Simulation summary

* macedonite (PbTiO3), Sb_Ti: r2SCAN net atomic charge of Sb from Bader analysis, defect charge state +1 3.08 e, net atomic charge of Sb from Bader analysis, defect charge state -1 2.07 e
* rutile SnO2 in P42/mnm, Co on Sn's site: HSE06 (remark: a charge may not be stable; the carriers may be the host's own; a further charge may be stable; this method missed its lab check) q_max (stable charge states) 3 e
* the reactant complex of the gas-phase abstraction ScBr3 + H → ScBr2 + HBr, doublet: ωB97M-V//ωB97X-D3(BJ) (remark: not checked against measurements) ΔH_298 with respect to the isolated reactants -28.6 kJ mol⁻¹
* initially bare Ru(0001), after adsorbing 7.9 F per nm², removal of one surface atom as RuF5(g), 0.76 nm² cell: rev-vdW-DF2//r2SCAN+rVV10 (remark: not checked against measurements; an upper bound) energy required for removal at the least strongly held site found, any ligands being taken from the surface 7.15 eV
* amorphous Si42C10O64 cell representing H-free SiOC with 9 at.% C, one CO molecule, at the bottleneck of one cell, ring of 6 Si, 1 C and 5 O atoms, centered 1.78 Å from the nearest atom of the unperturbed glass, shortest contact C–O 2.30 Å: r2SCAN+rVV10 (remark: the glass is a bond-switching model; for the intact gas, which may also react with the glass) hop length d over the migration barrier 7.5 Å, maximum net displacement of a glass atom in the jump over the barrier 0.1 Å, Em of that single hop from its higher-energy site (coarser settings) 2.70 eV, diffusion barrier of that individual hop from its more stable site, with coarser settings 2.82 eV
* 4H-SiC in P63mc, nearest-neighbor N_C–N_i pair, 4H polytype, charge 0, on the C site with 4 Si at 1.88 to 1.90 Å, atom: N with 1 N at 1.41 Å and 2 Si at 1.71 Å, part of the defect: r2SCAN ΔSCF (remark: such values missed their lab check) N 1s core-level shift with respect to N_C in the +1 charge state -1.54 eV, N 1s BE shift due to initial-state effects, relative to the N-on-C defect at q = +1 -2.03 eV, N 1s XPS shift due to final-state effects (referenced to nitrogen substituting for carbon in the +1 charge state) 0.49 eV
* sapphire (Al2O3), P_Al, most favourable atomic arrangement for each defect charge: HSE06 (remark: the supercell may bias an open shell's anisotropy; not checked against measurements) linear strain dependence of the formation energy under in-plane biaxial tension on (001), defect charge -1, Fermi level pinned at the valence band edge -386 meV/%, strain coefficient of the formation energy for uniaxial stress along [100], tension positive, charge state q = -1, EF = VBM -135 meV/%
* the aqueous equilibrium [TeO(HO2)(OH)4]⁻ + H2O2 ⇌ [TeO(HO2)2(OH)3]⁻ + H2O, ligand, in any protonation state: peroxide: ωB97M-V/SMD//B3LYP-D4 with 12 explicit outer waters (remark: not checked against measurements, and ωB97M-V/SMD's mean absolute error on binding constants is 1.8 log units) logarithm of the equilibrium constant (log_10 K) at 25 °C 1.4, ΔG° of reaction at 25 °C -7.9 kJ mol⁻¹
* O on N's site in a stack of monoclinic ZrO2(010) between TiN(001) electrodes with 5.5 more O per nm², in the electrode, 4.3 Å from interface 1, coordinated by 6 Ti, 9.2×10¹³ cm⁻²: HSE06 (remark: one site in one model; not checked against measurements) defect formation energy, EF set by the metal electrode, μ from the total energies of the O2 and N2 molecules -1.49 eV
* fluorinated In2O3(111) surface of the bixbyite phase at a F coverage of 3.4 nm⁻², reaction In* + 3 F* + 2 H2(g) → In vacancy + InH2F(g) + 2 HF(g) at a top In atom (originally bonded to 3 O and 3 F), surface unit cell of 1.78 nm²: ωB97M-V//r2SCAN+rVV10 (remark: r2SCAN+rVV10 missed its lab check on which materials etch) overall reaction energy per atom removed 7.03 eV
* amorphous InGaZnO4 of low density (4.75 g/cm³), H atom (neighbours Ga at 1.55 Å (which has 4 O); nearest O at 2.55 and 2.63 Å) at interstitial H (charge -1; as H on metal; nearest metals Ga at 1.6 Å, In at 2.6 Å, Zn at 2.7 Å, In at 3.4 Å and Ga at 3.6 Å): r2SCAN (remark: such values missed their lab check, which had only other elements; a learned potential made the glass; usually not the lowest form at this charge) quadrupolar coupling C_Q(²H) 0.070 MHz, electric field gradient asymmetry parameter 0.10
* wurtzite AlN in P63mc, Ga on Al's site, with the pure elements as reservoirs: rev-vdW-DF2 with HSE06 band edges (remark: not checked against measurements) formation energy with the Fermi level at midgap 2.01 eV, most stable charge state with the Fermi level at midgap 0.00 e